Simulation summary

| Crystal | Case | Functional | Remark | Result |
|---|---|---|---|---|
| a-InGaZnO$_{4}$ | Ga atom (bonded to 4 O; 3.95 Å from the defect) at an O vacancy (charge 0; the missing O was bonded to 2 In, 1 Ga and 1 Zn; nearest metals Ga at 1.4 Å, In at 2.0 Å, Zn at 2.5 Å, In at 2.7 Å and Zn at 3.2 Å) | r2SCAN | such values missed their lab check; a learned potential made the glass | ⁷¹Ga quadrupole coupling C_Q (eQV_zz/h) 9.9 MHz; EFG asymmetry parameter η 0.26 |
| amorphous In-Ga-Zn oxide (In:Ga:Zn = 2:1:1) | Ga atom (bonded to 4 O at 1.81 to 1.92 Å) (the higher in coupling of 2 such), defect-free, quenched sample 5 | r2SCAN | such values missed their lab check; a learned potential made the glass | ⁷¹Ga quadrupole coupling C_Q (eQV_zz/h) 14.8 MHz; EFG asymmetry parameter η 0.77 |
| a-In-Ga-O (cation ratio In:Ga = 3:1) | Ga atom (bonded to 5 O; 3.46 Å from the defect) at interstitial H (charge -1; as H on metal; nearest metals In at 1.8 Å, In at 2.0 Å, Ga at 3.3 Å, Ga at 3.4 Å and Ga at 3.5 Å) | HSE06 on r2SCAN geometries | such values missed their lab check; a learned potential made the glass; usually not the lowest form at this charge; includes a lasting rearrangement of the glass; the sign means little, as η is near 1 | ⁷¹Ga quadrupole coupling C_Q (eQV_zz/h) -18.5 MHz |
| a-Ga$_{2}$O$_{3}$ | Ga atom (bonded to 5 O at 1.86 to 2.24 Å), defect-free, melt-quenched sample 4 | r2SCAN with semicore states | such values missed their lab check; a learned potential made the glass | ⁷¹Ga quadrupole coupling C_Q (eQV_zz/h) -19.4 MHz |
| amorphous In-Ga oxide (In:Ga = 1:5) | Ga atom (bonded to 5 O; 3.51 Å from the defect) at an O vacancy holding one H (charge -1; as H on metal; the missing O was bonded to 1 In and 3 Ga; nearest metals Ga at 1.5 Å, Ga at 2.1 Å, Ga at 2.1 Å, In at 2.3 Å and In at 3.5 Å) | HSE06 on r2SCAN geometries | such values missed their lab check; a learned potential made the glass; metals trap two of the electrons, and in HSE06 such forms are almost never as stable as charge +1 | ⁷¹Ga quadrupole coupling C_Q (eQV_zz/h) -25.3 MHz |
| amorphous In-Ga-Zn oxide (In:Ga:Zn = 2:1:3) | Ga atom (bonded to 4 O at 1.79 to 1.93 Å), defect-free, quenched sample 2 | HSE06 on r2SCAN geometries | such values missed their lab check; a learned potential made the glass | ⁷¹Ga quadrupole coupling C_Q (eQV_zz/h) 19.1 MHz |
| a-Ga-Zn-O (cation ratio Ga:Zn = 1:1) | Ga atom (bonded to 4 O at 1.81 to 1.95 Å), defect-free, melt-quenched sample 2 | HSE06 on r2SCAN geometries | such values missed their lab check; a learned potential made the glass; the sign means little, as η is near 1 | ⁷¹Ga quadrupole coupling C_Q (eQV_zz/h) -16.9 MHz |
| amorphous In-Ga-Zn oxide (In:Ga:Zn = 2:2:1) | Ga atom (bonded to 4 O; to 5 O without the defect; 3.85 Å from the defect) at interstitial H (charge +1; as a hydroxyl; nearest metals Ga at 2.3 Å, Ga at 2.4 Å, Ga at 2.6 Å, Zn at 2.7 Å and In at 2.7 Å) | LAK on r2SCAN geometries | such values missed their lab check; a learned potential made the glass; the sign means little, as η is near 1 | ⁷¹Ga quadrupole coupling C_Q (eQV_zz/h) 14.6 MHz |
| a-In–Ga–Zn–O with cation ratio In:Ga:Zn = 2:3:1 | Ga atom (bonded to 4 O; 3.31 Å from the defect) at interstitial H (charge -1; as H on metal; nearest metals Ga at 1.6 Å, In at 2.2 Å, Ga at 3.0 Å, Zn at 3.0 Å and Ga at 3.3 Å) | LAK on r2SCAN geometries | such values missed their lab check; a learned potential made the glass; usually not the lowest form at this charge; includes a lasting rearrangement of the glass | ⁷¹Ga quadrupole coupling C_Q (eQV_zz/h) 13.3 MHz |
| a-In–Ga–Zn–O with cation ratio In:Ga:Zn = 1:1:4 | Ga atom (bonded to 4 O; 3.85 Å from the defect) at interstitial H (charge -1; as a hydroxyl; nearest metals Ga at 2.5 Å, Zn at 2.7 Å, In at 2.8 Å, Ga at 3.4 Å and Zn at 3.6 Å) | HSE06 on r2SCAN geometries | such values missed their lab check; a learned potential made the glass; metals trap two of the electrons, and in HSE06 such forms are almost never as stable as charge +1; includes a lasting rearrangement of the glass | ⁷¹Ga quadrupole coupling C_Q (eQV_zz/h) -17.4 MHz |
| a-Ga-Zn-O (cation ratio Ga:Zn = 1:2) | Ga atom (bonded to 4 O; 3.64 Å from the defect) at interstitial H (charge +1; as a hydroxyl; nearest metals Zn at 2.5 Å, Zn at 2.5 Å, Zn at 2.5 Å, Zn at 2.9 Å and Ga at 2.9 Å) | r2SCAN | such values missed their lab check; a learned potential made the glass | ⁷¹Ga quadrupole coupling C_Q (eQV_zz/h) 16.6 MHz; EFG asymmetry parameter η 0.62 |
| a-In–Ga–Zn–O with cation ratio In:Ga:Zn = 3:1:1 | Ga atom (bonded to 5 O; 3.45 Å from the defect) at interstitial H (charge -1; as H on metal; nearest metals In at 2.0 Å, In at 2.0 Å, In at 2.8 Å, In at 2.9 Å and In at 3.0 Å) | r2SCAN | such values missed their lab check; a learned potential made the glass; usually not the lowest form at this charge; includes a lasting rearrangement of the glass | ⁷¹Ga quadrupole coupling C_Q (eQV_zz/h) 6.4 MHz; EFG asymmetry parameter η 0.48 |